Computed values

CdBeSeTe (Pmm2)
functional: PET-OMat-S+D3(BJ) (machine-learned potential)
formation energy: -0.41 eV/atom

Li-Ru-Cd compound LiRuCd<sub>2</sub> (Fm-3m)
functional: PBE
formation energy: 0.09 eV/atom

ordered Sc<sub>0.125</sub>In<sub>0.125</sub>Ga<sub>0.5</sub>Al<sub>0.25</sub>N (I-4m2)
functional: PET-OMAD-S (machine-learned potential)
formation energy: -0.84 eV/atom

MgSnS2 (P4mm)
functional: rev-vdW-DF2
formation energy: -0.80 eV/atom

Cu6GaBi (P-6m2)
functional: AM05
remark: doubtful: it includes the strain energy of another functional's geometry
formation energy: 0.14 eV/atom

ordered Li<sub>0.5</sub>Na<sub>0.5</sub>CoO<sub>2</sub> (C2/m)
functional: PBEsol
formation energy: -1.47 eV/atom

L10 CoPt
functional: PBEsol
formation energy: -0.07 eV/atom

NiVO<sub>3</sub> (nickel vanadium oxide) (Cmcm)
functional: r²SCAN
formation energy: -2.02 eV/atom

BaSrTi2O6 (Amm2)
functional: SevenNet-0+D3(BJ) (machine-learned potential)
formation energy: -3.25 eV/atom

ScGeSbTe<sub>4</sub> (I-4m2)
functional: LDA
formation energy: -0.39 eV/atom

KBiHf<sub>2</sub>O<sub>6</sub> (potassium bismuth hafnium oxide) (Fm-3m)
functional: r²SCAN
remark: doubtful: it includes the strain energy of another functional's geometry
formation energy: -2.81 eV/atom

ZrSnS<sub>2</sub>Se<sub>2</sub> (P3m1)
functional: PBE+D3(BJ)
formation energy: -0.96 eV/atom

ordered GeZr<sub>0.5</sub>Hf<sub>0.5</sub>O<sub>3</sub> (P4/mmm)
functional: SevenNet-l3i5 (machine-learned potential)
formation energy: -2.03 eV/atom

TaZr<sub>2</sub>Si<sub>3</sub>C<sub>6</sub> (P3m1)
functional: PBEsol
formation energy: -0.04 eV/atom

scheelite-type RbO<sub>4</sub>I
functional: MS2
remark: doubtful: it includes the strain energy of another functional's geometry
formation energy: -0.62 eV/atom

PdPtSi<sub>2</sub> (palladium platinum silicide) (P2<sub>1</sub>/m)
functional: WC
remark: doubtful: it includes the strain energy of another functional's geometry
formation energy: -0.67 eV/atom

AlSb (aluminum antimonide) (Cmcm)
functional: PBEsol
formation energy: 0.01 eV/atom
expt.: AlSb (sphalerite, F-43m): formation enthalpy -12.44 kcal/mol (298 K, extrapolated from 800 K with constant ΔCp, solid-electrolyte emf)

Co-Cu-Al compound CoCuAl<sub>2</sub> (P4/mmm)
functional: PBE
formation energy: -0.39 eV/atom

VMoSeTe3, sheet
functional: PBEsol
formation energy: -0.36 eV/atom

NbMoN2 (P-3m1)
functional: LDA
formation energy: -1.15 eV/atom

Au-Cu-Ni-Sn compound Au<sub>2</sub>Cu<sub>3</sub>NiSn<sub>2</sub> (Pm)
functional: PBE
formation energy: -0.03 eV/atom

ordered Ba<sub>0.8</sub>Sr<sub>0.2</sub>ZrO<sub>3</sub> (Cmmm)
functional: r²SCAN
formation energy: -3.59 eV/atom

ordered Zr<sub>0.25</sub>Ti<sub>0.75</sub>Si<sub>0.75</sub>Ge<sub>0.25</sub> (Pm)
functional: PBE
remark: doubtful: it includes the strain energy of another functional's geometry
formation energy: -0.73 eV/atom

LaPb<sub>2</sub>NbO<sub>6</sub> (lanthanum lead niobium oxide) (P4/mmm)
functional: PBEsol
formation energy: -1.93 eV/atom

BaAl<sub>2</sub>HfO<sub>6</sub> (barium aluminum hafnium oxide) (R3)
functional: PBEsol
remark: doubtful: it includes the strain energy of another functional's geometry
formation energy: -3.08 eV/atom

ordered Hg<sub>0.5</sub>Zn<sub>0.5</sub>S (Cm)
functional: PBEsol
formation energy: -0.46 eV/atom

Cu<sub>2</sub>InScO<sub>4</sub> (copper indium scandium oxide) (P-31m)
functional: PBE
formation energy: -1.73 eV/atom

ordered K<sub>0.5</sub>Na<sub>0.5</sub>TaSe<sub>3</sub> (P4/mmm)
functional: PBEsol
formation energy: -0.68 eV/atom

KTl<sub>2</sub>NiF<sub>6</sub> (potassium thallium nickel fluoride) (C2/m)
functional: PBE+U
formation energy: -2.24 eV/atom

Pd-In-Bi compound Pd<sub>2</sub>InBi (Pmn2<sub>1</sub>)
functional: MS2
remark: doubtful: it includes the strain energy of another functional's geometry
formation energy: -0.42 eV/atom

NbPF (P-6m2)
functional: LDA
remark: doubtful: it includes the strain energy of another functional's geometry
formation energy: -1.15 eV/atom

Li<sub>2</sub>TaVSe<sub>6</sub> (lithium tantalum vanadium selenide) (R3)
functional: PBEsol
formation energy: -0.71 eV/atom